Crystal	Symmetry	Case	Theory	Remark	Result
amorphous indium gallium zinc oxide with an atomic ratio of In:Ga:Zn = 2:1:2	-	Zn atom (neighbours O at 1.90 and 1.99 Å; H at 1.69 Å; nearest metal In at 2.77 Å; 1.69 Å from the defect) at an O vacancy holding one H (charge 0; as H on metal; the missing O was bonded to 2 In and 1 Zn; nearest metals Zn at 1.8 Å, In at 2.2 Å, In at 2.3 Å, Zn at 2.9 Å and Ga at 3.5 Å)	DFT-r2SCAN	not checked against measurements; a learned potential made the glass; it may ionize in a larger cell; the isotropic part lacks core polarization; this form is never the stable one in HSE06	a_iso(⁶⁷Zn) 244 MHz; principal ⁶⁷Zn HFCC (smallest in magnitude) 232 MHz; intermediate-magnitude principal component of the zinc-67 hyperfine interaction 234 MHz; principal ⁶⁷Zn hyperfine coupling constant of largest magnitude 267 MHz
Mg adatom on free-standing monolayer 2H-MoSe2	-	-	r2SCAN+rVV10	not checked against measurements	neutral formation energy referenced to hcp Mg 1.38 eV
tetragonal perovskite TiBaO3	-	substitutional Mn on the Ba site (Mn_Ba)	DFT-r2SCAN	the perfect host is probably unstable at 0 K	number of unpaired spins in charge state +2 3; number of unpaired spins in charge state +1 4; m_loc(Mn), q = +2, PAW-sphere projection 3.20 μ_B; m_loc(Mn), q = +1, PAW-sphere projection 3.64 μ_B
Si2N2O glass	-	reaction Si-N + CH3OH → Si-OCH3 + H-N of one molecule with one Si-N bond, one representative bond, d(Si–N) = 1.72 Å, forming ∠Si–N–Si = 118° and 128°, attacked Si bound to 4 N, leaving N to 3 Si	PBE0-D3(BJ) on r2SCAN+rVV10 geometries	a learned potential made the glass; the attacked bond doesn't fully break	calculated zone-center band gap of the transition-state supercell 5.02 eV; calculated Γ–Γ gap of the periodic cell in the product configuration 5.02 eV
bare Pt(111) substrate	-	ordered monolayer of the alcohol C10H5F17O (R-OH → RO* + ½ H2, R = 1H,1H,2H,2H-perfluorodecyl), packing density 3 molecules/nm², 1 per supercell	BEEF-vdW on rev-vdW-DF2 geometries	this kind of calculation missed its lab check; such changes were mostly too negative	coating-induced work function change -0.16 eV
surface reaction Al(Me-amd)Cl(ads) → Al(Me-amd)(ads) + Cl(ads) on RuAl(110) with mixed Al/Ru termination	-	Me-amd: N,N'-dimethylacetamidinate	rev-vdW-DF2	this method puts whole depositions too far uphill	surface reaction energy ΔE, each adsorbate in its own cell 0.12 eV
an O vacancy with added 2 H near the interface of SiO2 on the polar faces of 4H-SiC (model 3)	-	0.8 Å into the amorphous SiO2 from interface 1, the Si face, (0001), of 4H-SiC against SiO2	HISS	one site in one model; shallow levels aren't counted	favored charge state with the Fermi energy at the 4H-SiC VBM 2 e; q at EF = E_CBM (4H-SiC) 0.00 e
H2O adsorbed on Rh(211) precovered with 1.7 (EtCp) per nm²	-	1.78 nm² cell	rev-vdW-DF2	this method missed its lab check on clean surfaces	surface binding energy of the adsorbate, Eb (negative if bound) -0.60 eV
amorphous indium gallium zinc oxide with an atomic ratio of In:Ga:Zn = 2:3:1	-	O atom (bonded to 3 In; 2.98 Å from the defect) at an O vacancy holding two H (charge +2; as one H on metal and a hydroxyl; the missing O was bonded to 2 In and 2 Ga; nearest metals Ga at 1.9 Å, Ga at 2.4 Å, In at 2.5 Å, In at 3.0 Å and In at 3.4 Å)	LAK on r2SCAN geometries	such values missed their lab check; a learned potential made the glass	¹⁷O C_Q 5.83 MHz
CoAl	Pm-3m	under a constant hydrostatic pressure of 4 GPa, in tension along [100], other stresses relaxed, stress and strain counted from the hydrostatic state	DFT-r2SCAN	run without spin, though a magnetic state lies lower at the highest stress; past the first instability in r2SCAN	transverse strain perpendicular to the loading direction and to [010] at 57.5% tensile strain -11.3 %; transverse strain perpendicular to the loading direction and to [010] at 60% tensile strain -11.5 %; transverse strain perpendicular to the loading direction and to [010] at 62.5% tensile strain -11.6 %; transverse strain perpendicular to the loading direction and to [010] at 65% tensile strain -11.8 %; transverse strain perpendicular to the loading direction and to [010] at 67.5% tensile strain -12.0 %; transverse strain perpendicular to the loading direction and to [010] at 70% tensile strain -12.1 %
MgZnO2 (Pmc21) with Ce on 6.25% of the Zn sites (1.3×10²¹ cm⁻³)	-	ordered alloy, periodic array of neutral dopants, at the undoped r2SCAN lattice, no spin-orbit coupling	LAK on r2SCAN geometries	not checked against measurements	Ce d-band center (majority spin, in the conduction band) relative to the valence band maximum 6.31 eV; lower edge of the majority-spin Ce d band in the conduction band relative to the VBM 6.17 eV; upper edge of the majority-spin Ce d band in the conduction band, above the VBM 6.70 eV; filling fraction of the majority-spin Ce d state in the conduction band 0.0 %; PDOS weight on Ce of the majority-spin Ce-d conduction-band level 53 %
single Ta-for-W substitution in a freestanding 2H-WSe2 monolayer strained in plane to εxx = εyy = −2%	-	-	DFT-HSE06	depends on the cell's size; such values missed their lab check	(+/0) donor level above the valence band -0.22 eV; (+/0) donor level below the conduction band 2.37 eV; ε(+1/0) − E_vac -5.62 eV; (0/-) acceptor level above the valence band 0.52 eV; (0/-) acceptor level below the conduction band 1.63 eV; ε(0/-1) − E_vac -4.88 eV
hexagonal GaN	-	substitutional Pd on the Ga site (Pd_Ga), charge -1, spin 1, about Cs symmetry, nucleus: Ga with 4 N at 1.95 to 1.96 Å, 5.13 Å from the atom with the most spin	r2SCAN on HSE06 geometries	the isotropic part lacks core polarization; in a test radical the isotropic part was over 25% off the all-electron value	⁶⁹Ga isotropic hyperfine coupling 10.8 MHz; Ga-69 dipolar hyperfine constant A_dip (A∥ = A_iso + 2A_dip) 0.85 MHz
amorphous indium gallium zinc oxide with an atomic ratio of In:Ga:Zn = 3:2:1	-	O atom (bonded to 2 In, 1 Ga and 1 Zn at 1.90 to 2.31 Å), pristine structure from quench run 8	HSE06 on r2SCAN geometries	such values missed their lab check; a learned potential made the glass; the sign means little, as η is near 1	¹⁷O C_Q 2.07 MHz
β-Si3N4	P63/m, no. 176	pair made of substitutional Hf on the Si site and substitutional Hf on the Si site (Hf_Si–Hf_Si), charge -1, spin 1/2, about C1 symmetry, nucleus: Si with 4 N at 1.68 to 1.75 Å, 3.0 Å from the atom with the most spin	r2SCAN on HSE06 geometries	-	spin-up minus spin-down electron count in the atom's Voronoi cell 0.071 electrons
subsurface interstitial C under the Al-terminated Al3Ta(110) surface	-	1.4 C atoms/nm², most stable site 2.15 to 5 Å deep	rev-vdW-DF2	-	lowest of three vibrational eigenfrequencies with only the C atom free to move 438 cm^-1; intermediate frequency among the three frozen-host vibrational modes of the carbon atom 674 cm^-1; C local vibrational mode (LVM) frequency, highest of three, host frozen 754 cm^-1
GaN in the flat-layer P6_3/mmc-type hexagonal structure (planarity imposed), with Be on 8.33% and Hf on 8.33% of cation sites	-	relaxed lattice parameters and positions (zero stress), one Ga40Be4Hf4N48 SQS, no configurational averaging	DFT (LDA)	not checked against measurements	E − Ewz 361.3 meV per formula unit
(110) face of In0.5Ga0.5As with no preadsorbed species	-	etch step *Ga + *AsH2 + HBr(g) → *Ga-Br + AsH3(g) (HBr turning AsH2 into AsH3, with its Br going to Ga; once the site has reacted with 2 HBr), 1.46 nm² slab model	transition-state theory on r2SCAN+rVV10	not checked against measurements; a lower path may exist; the alloy is an ordered stand-in	log10 of the reaction rate per free site in s⁻¹ from the gas phase at 1 Torr and 25 °C 4.0; log10 of the reaction rate per free site in s⁻¹ from the gas phase at 1 Torr and 250 °C 3.4; log10 of the reaction rate per free site in s⁻¹ from the gas phase at 1 Torr and 600 °C 3.2; log₁₀ k at 25 °C (barrier crossing from the start of the path, k in s⁻¹) 1.1; log₁₀ k at 250 °C (barrier crossing from the start of the path, k in s⁻¹) 6.3; log₁₀ k at 600 °C (barrier crossing from the start of the path, k in s⁻¹) 9.1
monoclinic HfO2	-	pair made of substitutional La on the Hf site and substitutional F on the O site (La_Hf–F_O), charge +1, spin 1/2, on the O site with 3 Hf at a mean 2.08 Å, about C1 symmetry, nucleus: Hf with 7 O at 2.01 to 2.32 Å, 2.11 Å from the atom with the most spin	PBEsol on HSE06 geometries	-	spin-up minus spin-down electron count in the atom's Voronoi cell -0.009 electrons
F-doped rutile GeO2 (P42/mnm) with 2.08% of the O sites substituted (1.5×10²¹ cm⁻³)	-	neutral dopants on a regular lattice, r2SCAN cell of the dopant-free crystal, SOC off	DFT-r2SCAN	the same calculation in HSE06 missed its lab check	Drude effective mass in the c direction of the dopant-free host with the same number of electrons in rigid bands 0.430 m_0; in-plane (⊥ c) electron optical mass for the rigid-band host at equal carrier concentration 0.530 m_0
otherwise clean GaP(001) with the 2×4 mixed-dimer reconstruction	-	reaction C2H5* + H* → C2H6(g) (recombinative desorption) at the two atoms of one dimer (Ga-C2H5 and P-H), lateral cell size 2.36 nm²	rev-vdW-DF2//r2SCAN+rVV10	not checked against measurements; the surface rearranged as it relaxed	reaction energy ΔE with the products at infinite separation 0.11 eV; surface reaction energy before desorption of the gaseous product -0.06 eV; ΔE_des (gaseous product) 0.17 eV
homogeneous gas reaction in which RhCl3 oxidatively adds CH3CH2I to afford Rh(C2H5)Cl3I	-	-	PW6B95-D3(BJ)//ωB97X-D3(BJ)	the same calculation in ωB97M-V missed its lab check on activation energies; a ground state's spin is unsure; backside and radical paths weren't searched	298 K activation enthalpy for the triplet channel measured from the separated-reactant asymptote 12.3 kJ/mol
polar orthorhombic (Pca21) HfO2 with La on 6.25% of the cation sites and V on 6.25% of the cation sites	-	cell and ions relaxed to zero stress, single Hf28La2V2O64 SQS cell, single-domain state, 1 along the long axis, 3 along P measured from the fluorite phase	r2SCAN+rVV10	not checked against measurements; uncertain, as one strain is very soft	piezo coefficient d31 -5.4 pm/V; piezo coefficient d32 -1.6 pm/V; piezo coefficient d15 8.3 pm/V; piezo coefficient d24 11.7 pm/V
alpha-Al2O3	-	pair made of a missing O atom and substitutional Ga on the Al site (V_O–Ga_Al), charge -1, spin 1/2, about C1 symmetry, nucleus: Ga with 3 O at 1.99 to 2.21 Å, part of the defect and with the most spin	DD-PBE0 on HSE06 geometries	the isotropic part lacks core polarization	⁶⁹Ga isotropic hyperfine coupling 589 MHz; Ga-69 dipolar hyperfine constant A_dip (A∥ = A_iso + 2A_dip) 116 MHz